Calculated properties

crystal, space group, case, theory, result
YFe2P2, I4/mmm, -, hybrid DFT (HSE06), "near-Fermi-level density of states (DOS, window half-width ≈ 0.2 eV) 0.235 states/eV per atom"
hexagonal Cd2Sc, "P6/mmm, #191", -, DFT (r2SCAN), "near-Fermi-level density of states (DOS, window half-width ≈ 0.2 eV) 0.755 states/eV per atom; ⟨vF⟩ 4.882 10⁵ m/s; unscreened plasma energy averaged over polarisation directions 5.359 eV; basal-plane Drude plasma energy ħω_p 4.519 eV; Drude plasma energy ħω_p along the c axis 6.731 eV; orientation-averaged ρλ product 10.43 10⁻¹⁶ Ω m²"
tetragonal Al3Pt2, "I4/mmm, #139", on the lattice of Ru2Al3, HSEsol, "near-Fermi-level density of states (DOS, window half-width ≈ 0.2 eV) 0.193 states/eV per atom"
trigonal Ru3WN4, "P3m1, #156", on the lattice of WMo3N4, optB88-vdW, "near-Fermi-level density of states (DOS, window half-width ≈ 0.2 eV) 0.635 states/eV per atom"
orthorhombic AlAgMo3Nb3, "Pmm2, #25", -, hybrid DFT (HSE06), "near-Fermi-level density of states (DOS, window half-width ≈ 0.2 eV) 0.823 states/eV per atom"
4H-Ag, "P63/mmc, #194", -1% biaxial strain in the (0001) plane, r2SCAN-L, "near-Fermi-level density of states (DOS, window half-width ≈ 0.2 eV) 0.279 states/eV per atom; ⟨vF⟩ 13.75 10⁵ m/s; mean in-plane normal stress in the tension-positive convention -1.735 GPa"
V4SiC2S, P-6m2, -, DFT-PBEsol, "near-Fermi-level density of states (DOS, window half-width ≈ 0.2 eV) 0.628 states/eV per atom; GH 128.6 GPa; E_VRH 322.5 GPa; C11 357.2 GPa; C12 121.8 GPa; C13 170.7 GPa"
cubic SnLiCo2, "Fm-3m, #225", on the lattice of Co2FeSn, HSE12s, "near-Fermi-level density of states (DOS, window half-width ≈ 0.2 eV) 0.221 states/eV per atom; spin polarisation of the electronic states near the Fermi level -11.41 %; highest spin moment of any atom 1.956 Bohr magnetons"
orthorhombic CuPSe, "Pmn21, #31", -, HISS, "near-Fermi-level density of states (DOS, window half-width ≈ 0.2 eV) 0.266 states/eV per atom"
W8NbMo, P-1, -4.5% biaxial strain in the (001) plane, MN15-L, "near-Fermi-level density of states (DOS, window half-width ≈ 0.2 eV) 0.427 states/eV per atom"
tetragonal InPt6Sc, "P4/mmm, #123", -, BEEF-vdW, "near-Fermi-level density of states (DOS, window half-width ≈ 0.2 eV) 0.725 states/eV per atom"
Pd2Au2Al, I4/mmm, -, optB88-vdW, "near-Fermi-level density of states (DOS, window half-width ≈ 0.2 eV) 0.302 states/eV per atom"
rhombohedral PtMo4, "R-3m, #166", -, rev-vdW-DF2, "near-Fermi-level density of states (DOS, window half-width ≈ 0.2 eV) 0.812 states/eV per atom"
trigonal Ga2Zn2LaBa, "P-3m1, #164", -, rMS-RPBEl, "near-Fermi-level density of states (DOS, window half-width ≈ 0.2 eV) 0.381 states/eV per atom"
hexagonal InCuTi, "P63mc, #186", on the lattice of HfCuIn, DFT-PBEsol, "near-Fermi-level density of states (DOS, window half-width ≈ 0.2 eV) 0.485 states/eV per atom"
tetragonal Ni2Co5Mn, "I4/mmm, #139", on the lattice of MnCo5Pt2, MS-B86bl, "near-Fermi-level density of states (DOS, window half-width ≈ 0.2 eV) 0.599 states/eV per atom; spin polarisation of the electronic states near the Fermi level -45.68 %; highest spin moment of any atom 3.647 Bohr magnetons"